Q: What does r²SCAN give for cubic intermetallic TiNi4Zn (space group No. 216) (remark: metallic, and in good metals electrons carry most of the heat)?
A: The K/μ is 2.23, the longitudinal elastic wave velocity (vl) is 6.19 km s⁻¹, the transverse acoustic velocity is 3.28 km s⁻¹, the average sound speed v_avg is 3.66 km s⁻¹, the characteristic Debye temperature Θ is 479 K and the minimum lattice thermal conductivity κ_min is 1.4 W/(m K).